| compound | case | theory | remark | result |
|---|---|---|---|---|
| fluorine-functionalized amorphous HfO$_{2}$ at a coverage of 6.7 F/nm² | reaction F* + BuSH → SBu* + HF (BuSH = butanethiol), 10 Pa gas pressure, 1.19 nm² cell | transition-state theory on optB88-vdW//r2SCAN+rVV10 | r2SCAN+rVV10 missed its lab check on sticking probabilities; one patch of a glass that a learned potential made; the slab has a lower form | log10 of the reaction probability per collision (250 °C) -9.5 |
| gas-phase reaction CH3CH2SH + SiF(OSiH3)3 → HF + Si(OSiH3)3(SCH2CH3) | second reactant: a molecular model of a fluoride; surface modeled: silica | transition-state theory with Eckart tunneling on ωB97M-V//ωB97X-D3(BJ) | not checked against measurements | log10 of the reaction probability per collision (100 °C, high-pressure limit) -29.3; log10 of the reaction probability per collision (200 °C, high-pressure limit) -24.7; log10 of the reaction probability per collision (300 °C, high-pressure limit) -21.6; log10 of the reaction probability per collision (400 °C, high-pressure limit) -19.4 |
| gas-phase oxidative addition RhCp + Si2H6 → Rh(SiH3)2Cp | - | transition-state theory with Eckart tunneling on ωB97M-V//ωB97X-D3(BJ) | this method missed its lab check on rates; in ωB97M-V at 300 °C it's limited by collisions, so only an upper bound; needs a change of spin, so may be far slower; overstated, as the saddle lies below the reactants; may be far slower at low pressure; a path in another spin may be far faster | log10 of the reaction probability per collision (100 °C, triplet path, high-pressure limit) 0.0; log10 of the reaction probability per collision (200 °C, triplet path, high-pressure limit) 0.0; log10 of the reaction probability per collision (300 °C, triplet path, high-pressure limit) 0.0; log10 of the reaction probability per collision (400 °C, triplet path, high-pressure limit) 0.0 |
| gas-phase reaction CH3CH2SH + SiCl(OSiH3)3 → HCl + Si(OSiH3)3(SCH2CH3) | second reactant: a molecular model of a chloride; surface modeled: silica | transition-state theory with Eckart tunneling on ωB97M-V//ωB97X-D3(BJ) | not checked against measurements | log10 of the reaction probability per collision (100 °C, high-pressure limit) -23.0; log10 of the reaction probability per collision (200 °C, high-pressure limit) -19.8; log10 of the reaction probability per collision (300 °C, high-pressure limit) -17.7; log10 of the reaction probability per collision (400 °C, high-pressure limit) -16.1 |
| clean TiN(100) | reaction C5H13O2Si* + H2 → C5H14O2Si + H* at a full inhibitor layer of trimethoxy(propyl)silane (bound by Si(nPr)(OMe)3 → SiC5H13O2* + CH3O*; 1.7 per nm²), 10 Pa gas pressure, 1.78 nm² cell | transition-state theory on optB88-vdW//r2SCAN+rVV10 | r2SCAN+rVV10 missed its lab check on layers' densities and losses; a higher saddle may lie on the way | log10 of the reaction probability per collision (250 °C) -16.5 |
| gas-phase oxidative addition IrCp(CO) + CH4 → IrH(CH3)Cp(CO) | - | transition-state theory with Eckart tunneling on ωB97M-V//ωB97X-D3(BJ) | this method missed its lab check on rates; needs a change of spin, so may be far slower; may be far slower at low pressure; a path in another spin may be far faster; strong spin-orbit coupling is left out | log10 of the reaction probability per collision (100 °C, triplet path, high-pressure limit) -23.1; log10 of the reaction probability per collision (200 °C, triplet path, high-pressure limit) -18.9; log10 of the reaction probability per collision (300 °C, triplet path, high-pressure limit) -16.0; log10 of the reaction probability per collision (400 °C, triplet path, high-pressure limit) -14.0 |
| the gas-phase ligand exchange WCl6 + SiH3N(CH3)2 → W(N(CH3)2)Cl5 + SiH3Cl | - | transition-state theory with Eckart tunneling on ωB97M-V//ωB97X-D3(BJ) | not checked against measurements; part of the path wasn't followed, so the barrier may be higher | log10 of the reaction probability per collision (100 °C, high-pressure limit) -18.7; log10 of the reaction probability per collision (200 °C, high-pressure limit) -16.2; log10 of the reaction probability per collision (300 °C, high-pressure limit) -14.5; log10 of the reaction probability per collision (400 °C, high-pressure limit) -13.3 |
| protolytic elimination of HCl from BCl$_{3}$ + HN(CH$_{3}$)$_{2}$ to form BCl$_{2}$N(CH$_{3}$)$_{2}$ in the gas phase | - | transition-state theory with Eckart tunneling on ωB97M-V//ωB97X-D3(BJ) | this method missed its lab check on rates; overstated, as the saddle lies below the reactants | log10 of the reaction probability per collision (100 °C, high-pressure limit) -4.3; log10 of the reaction probability per collision (200 °C, high-pressure limit) -4.5; log10 of the reaction probability per collision (300 °C, high-pressure limit) -4.6; log10 of the reaction probability per collision (400 °C, high-pressure limit) -4.7 |
| clean (110) facet of W | reaction MoOF4 → MoF4* + O*, 10 Pa gas pressure, 1.13 nm² cell | transition-state theory on r2SCAN+rVV10 | this method missed its lab check on sticking probabilities; a higher saddle may lie on the way | log10 of the reaction probability per collision (250 °C) 0.0 |
| protolytic elimination of HBr from NbBr$_{5}$ + N$_{2}$H$_{4}$ to form Nb(NH$_{2}$NH)Br$_{4}$ in the gas phase | - | transition-state theory with Eckart tunneling on ωB97M-V//ωB97X-D3(BJ) | this method missed its lab check on rates; overstated, as the saddle lies below the reactants | log10 of the reaction probability per collision (100 °C, high-pressure limit) -1.5; log10 of the reaction probability per collision (200 °C, high-pressure limit) -2.5; log10 of the reaction probability per collision (300 °C, high-pressure limit) -3.2; log10 of the reaction probability per collision (400 °C, high-pressure limit) -3.7 |
| amorphous Ta2O5 with 4.7 OH per nm² | reaction O-H* + Ru(EtCp)2 → O-Ru(EtCp)* + EtCpH (Ru(EtCp)2 = bis(ethylcyclopentadienyl)ruthenium) at a full inhibitor layer of butanethiol (bound by BuSH + OH* → C4H9S* + H2O; 3.1 per nm²), less one molecule per cell,, 1.27 nm² cell, gas at 10 Pa | transition-state theory on r2SCAN+rVV10 | not checked against measurements; no saddle was found; one patch of a glass that a learned potential made; the products lie above the transition state; the slab has a lower form; with estimated vibrations | log10 of the reaction probability per collision (250 °C) -9.4 |
| gas-phase abstraction Si(CH3)3(N(CH3)2) + CH3 → Si(CH3)3(N(CH2)(CH3)) + CH4 | - | transition-state theory with Eckart tunneling on ωB97M-V//ωB97X-D3(BJ) | - | log10 of the reaction probability per collision (100 °C, high-pressure limit) -8.0; log10 of the reaction probability per collision (200 °C, high-pressure limit) -7.2; log10 of the reaction probability per collision (300 °C, high-pressure limit) -6.6; log10 of the reaction probability per collision (400 °C, high-pressure limit) -6.2 |
| metathesis reaction TaI$_{5}$ + Si$_{2}$H$_{6}$ → TaHI$_{4}$ + SiH$_{3}$SiH$_{2}$I in the gas phase | - | transition-state theory with Eckart tunneling on ωB97M-V//ωB97X-D3(BJ) | not checked against measurements | log10 of the reaction probability per collision (100 °C, high-pressure limit) -13.5; log10 of the reaction probability per collision (200 °C, high-pressure limit) -11.8; log10 of the reaction probability per collision (300 °C, high-pressure limit) -10.7; log10 of the reaction probability per collision (400 °C, high-pressure limit) -9.9 |
| protolytic elimination of HCl from WOCl$_{4}$ + HI to form WOCl$_{3}$I in the gas phase | - | transition-state theory with Eckart tunneling on ωB97M-V//ωB97X-D3(BJ) | this method missed its lab check on rates | log10 of the reaction probability per collision (100 °C, high-pressure limit) -11.5; log10 of the reaction probability per collision (200 °C, high-pressure limit) -9.9; log10 of the reaction probability per collision (300 °C, high-pressure limit) -8.8; log10 of the reaction probability per collision (400 °C, high-pressure limit) -8.0 |
| gas-phase reaction MoCl5 + cyclo[OSiH2OSiH2] → Mo(OSiH2OSiH2Cl)Cl4 | second reactant: a molecular model of a siloxane ring of two Si; surface modeled: silica | transition-state theory with Eckart tunneling on ωB97M-V//ωB97X-D3(BJ) | not checked against measurements; overstated, as the saddle lies below the reactants | log10 of the reaction probability per collision (100 °C, high-pressure limit) -0.4; log10 of the reaction probability per collision (200 °C, high-pressure limit) -1.4; log10 of the reaction probability per collision (300 °C, high-pressure limit) -2.1; log10 of the reaction probability per collision (400 °C, high-pressure limit) -2.6 |
| m-ZrO$_{2}$($\bar{1}$11) hydroxylated with 4.5 bridging OH nm⁻² | reaction O-H* + MoO2Cl2 → O-MoO2Cl* + HCl at a full inhibitor layer of (dimethylamino)trimethylsilane (bound by SiMe3(NMe2) + H* → SiC3H9* + C2H7N; 3.0 per nm²), less one molecule per cell,, 10 Pa gas pressure, 1.33 nm² cell | transition-state theory on r2SCAN+rVV10 | not checked against measurements; from a constrained structure, not a true saddle; the products lie above the transition state; with estimated vibrations | log10 of the reaction probability per collision (400 °C) 0.0 |
| gas-phase reaction HfCl4 + SiH3NHSiH3 → Hf(N(SiH3)2)Cl3 + HCl | second reactant: a molecular model of an imide bridge; surface modeled: silicon nitride | transition-state theory with Eckart tunneling on ωB97M-V//ωB97X-D3(BJ) | not checked against measurements; another of the model's groups binds in the highest saddle, which may lie too low | log10 of the reaction probability per collision (100 °C, high-pressure limit) -14.6; log10 of the reaction probability per collision (200 °C, high-pressure limit) -12.7; log10 of the reaction probability per collision (300 °C, high-pressure limit) -11.4; log10 of the reaction probability per collision (400 °C, high-pressure limit) -10.5 |
| reaction of HfCl$_{4}$ with Si$_{2}$H$_{6}$ to form Hf(SiH$_{3}$)Cl$_{3}$ and SiH$_{3}$Cl in the gas phase | - | transition-state theory with Eckart tunneling on ωB97M-V//ωB97X-D3(BJ) | not checked against measurements | log10 of the reaction probability per collision (100 °C, high-pressure limit) -26.7; log10 of the reaction probability per collision (200 °C, high-pressure limit) -22.1; log10 of the reaction probability per collision (300 °C, high-pressure limit) -19.1; log10 of the reaction probability per collision (400 °C, high-pressure limit) -16.9 |
| gas-phase reaction Al(CH3CH(CH3)O)(CH3)2 + SiH3OSiOSiH3 → Al(Si(CH3)(OSiH3)2)(CH3CH(CH3)O)(CH3) | second reactant: a molecular model of a twofold Si, which is a silylene; surface modeled: silica | transition-state theory with Eckart tunneling on ωB97M-V//ωB97X-D3(BJ) | not checked against measurements; overstated, as the saddle lies below the reactants | log10 of the reaction probability per collision (100 °C, high-pressure limit) -4.5; log10 of the reaction probability per collision (200 °C, high-pressure limit) -5.2; log10 of the reaction probability per collision (300 °C, high-pressure limit) -5.5; log10 of the reaction probability per collision (400 °C, high-pressure limit) -5.8 |
| AlN(0001) with three NH$_{2}$ and one NH$_{3}$ per four surface Al atoms | reaction N-H* + MoOCl4 → N-MoOCl3* + HCl, 10 Pa gas pressure, 1.00 nm² cell | transition-state theory on r2SCAN+rVV10 | this method missed its lab check on sticking probabilities; other bonds change too; the polar slab has an unscreened field | log10 of the reaction probability per collision (250 °C) -4.1 |
| oxidative addition Pt(CH$_{3}$)$_{2}$(CO)(g) + Si$_{2}$H$_{6}$(g) → Pt(SiH$_{3}$)$_{2}$(CH$_{3}$)$_{2}$(CO)(g) | - | transition-state theory with Eckart tunneling on ωB97M-V//ωB97X-D3(BJ) | this method missed its lab check on rates; overstated, as the saddle lies below the reactants; may be far slower at low pressure | log10 of the reaction probability per collision (100 °C, high-pressure limit) 0.0; log10 of the reaction probability per collision (200 °C, high-pressure limit) -0.6; log10 of the reaction probability per collision (300 °C, high-pressure limit) -1.3; log10 of the reaction probability per collision (400 °C, high-pressure limit) -1.9 |
| the gas-phase reaction Si(CH3)3(NHSi(CH3)3) + cyclo[CH2SiH2CH2SiH2] → Si(CH3)3(CH2SiH2CH2SiH2NHSi(CH3)3) | second reactant: a molecular model of a carbosilane ring of two Si; surface modeled: a low-k organosilicate | transition-state theory with Eckart tunneling on ωB97M-V//ωB97X-D3(BJ) | not checked against measurements | log10 of the reaction probability per collision (100 °C, high-pressure limit) -30.2; log10 of the reaction probability per collision (200 °C, high-pressure limit) -25.5; log10 of the reaction probability per collision (300 °C, high-pressure limit) -22.4; log10 of the reaction probability per collision (400 °C, high-pressure limit) -20.2 |
| gas-phase silylation Rh(cod)Cp + SiH4 → Rh(SiH3)(cod) + CpH | cod: 1,5-cyclooctadiene | transition-state theory with Eckart tunneling on ωB97M-V//ωB97X-D3(BJ) | not checked against measurements; one step's saddle wasn't found in DFT | log10 of the reaction probability per collision (100 °C, high-pressure limit) -24.4; log10 of the reaction probability per collision (200 °C, high-pressure limit) -20.1; log10 of the reaction probability per collision (300 °C, high-pressure limit) -17.2; log10 of the reaction probability per collision (400 °C, high-pressure limit) -15.1 |
| gas-phase ligand exchange Ir(acac)(cod) + SiH2Cl2 → Ir(cod)Cl + SiH2ClOC(CH3)(CHC(CH3)(O)) | acac: acetylacetonate, cod: 1,5-cyclooctadiene | transition-state theory with Eckart tunneling on ωB97M-V//ωB97X-D3(BJ) | not checked against measurements | log10 of the reaction probability per collision (100 °C, high-pressure limit) -14.7; log10 of the reaction probability per collision (200 °C, high-pressure limit) -13.0; log10 of the reaction probability per collision (300 °C, high-pressure limit) -11.8; log10 of the reaction probability per collision (400 °C, high-pressure limit) -11.0 |
| gas-phase ligand exchange Mo(N(CH3)2)4 + BH3 → MoH(N(CH3)2)3 + BH2N(CH3)2 | - | transition-state theory with Eckart tunneling on ωB97M-V//ωB97X-D3(BJ) | not checked against measurements; in ωB97M-V at 300 °C it's limited by collisions, so only an upper bound; needs a change of spin, so may be far slower; overstated, as the saddle lies below the reactants | log10 of the reaction probability per collision (100 °C, singlet path, high-pressure limit) 0.0; log10 of the reaction probability per collision (200 °C, singlet path, high-pressure limit) 0.0; log10 of the reaction probability per collision (300 °C, singlet path, high-pressure limit) 0.0; log10 of the reaction probability per collision (400 °C, singlet path, high-pressure limit) 0.0 |
| metathesis reaction GeCl$_{4}$ + BH$_{3}$ → GeHCl$_{3}$ + BH$_{2}$Cl in the gas phase | - | transition-state theory with Eckart tunneling on ωB97M-V//ωB97X-D3(BJ) | not checked against measurements | log10 of the reaction probability per collision (100 °C, high-pressure limit) -10.6; log10 of the reaction probability per collision (200 °C, high-pressure limit) -9.1; log10 of the reaction probability per collision (300 °C, high-pressure limit) -8.2; log10 of the reaction probability per collision (400 °C, high-pressure limit) -7.5 |
| clean (110) facet of Mo | reaction MoCl5 → MoCl4* + Cl* at a full inhibitor layer of benzenethiol (bound by PhSH → C6H5* + S* + ½ H2; 2.0 per nm²), 10 Pa gas pressure, 1.54 nm² cell | transition-state theory on optB88-vdW//r2SCAN+rVV10 | not checked against measurements; an upper limit; the inhibitors move aside, over an unknown barrier; with estimated vibrations | log10 of the reaction probability per collision (400 °C) 0.0 |
| amorphous SiO$_{2}$ film surface with an areal OH density of 4.1/nm² | reaction O-H* + HfCp(NMe2)3 → O-Hf(C5H5)(NMe2)2* + HNMe2 (HfCp(NMe2)3 = (cyclopentadienyl)tris(dimethylamido)hafnium) at a full inhibitor layer of trimethoxy(propyl)silane (bound by Si(nPr)(OMe)3 + H* → SiC5H13O2* + CH4O; 2.8 per nm²), 10 Pa gas pressure, 1.45 nm² cell | transition-state theory on r2SCAN+rVV10 | not checked against measurements; a higher saddle may lie on the way; no saddle was found; one patch of a glass that a learned potential made; the products lie above the transition state; the slab has a lower form; with estimated vibrations | log10 of the reaction probability per collision (250 °C) -31.6 |
| clean (0001) facet of Ru | reaction Ru(PhEt)(Et-chd) → Ru(PhEt)* + Et-chd* (Ru(PhEt)(Et-chd) = (1-ethyl-1,4-cyclohexadiene)(ethylbenzene)ruthenium) at a full inhibitor layer of trimethoxy(propyl)silane (bound by Si(nPr)(OMe)3 → SiC6H15O3* + ½ H2; 1.9 per nm²), less one molecule per cell,, 10 Pa gas pressure, 1.57 nm² cell | transition-state theory on optB88-vdW//r2SCAN+rVV10 | not checked against measurements; an upper limit; with estimated vibrations | log10 of the reaction probability per collision (250 °C) 0.0 |
| clean (111) facet of Cu | reaction [C2H4S]H* + RuO4 → [C2H4S]ORuO2(OH)* at a full inhibitor layer of ethanethiol (bound by EtSH → C2H5S* + ½ H2; 6.1 per nm²), 10 Pa gas pressure, 1.48 nm² cell | transition-state theory on optB88-vdW//r2SCAN+rVV10 | not checked against measurements; each molecule is taken to wait as the bound ion; with estimated vibrations | log10 of the reaction probability per collision (250 °C) -6.0 |
| gas-phase protolysis Pt(CH3)2(cod) + HCl → Pt(CH3)(cod)Cl + CH4 | cod: 1,5-cyclooctadiene | transition-state theory with Eckart tunneling on ωB97M-V//ωB97X-D3(BJ) | this method missed its lab check on rates | log10 of the reaction probability per collision (100 °C, high-pressure limit) -10.8; log10 of the reaction probability per collision (200 °C, high-pressure limit) -9.5; log10 of the reaction probability per collision (300 °C, high-pressure limit) -8.6; log10 of the reaction probability per collision (400 °C, high-pressure limit) -8.0 |
| gas-phase silylation Cu(hfac)(vtms) + SiH4 → Cu(SiH3)(vtms) + Hhfac | Hhfac: hexafluoroacetylacetone (enol), hfac: hexafluoroacetylacetonate, vtms: vinyltrimethylsilane, SiC5H12 | transition-state theory with Eckart tunneling on ωB97M-V//ωB97X-D3(BJ) | not checked against measurements | log10 of the reaction probability per collision (100 °C, high-pressure limit) -23.4; log10 of the reaction probability per collision (200 °C, high-pressure limit) -19.2; log10 of the reaction probability per collision (300 °C, high-pressure limit) -16.5; log10 of the reaction probability per collision (400 °C, high-pressure limit) -14.6 |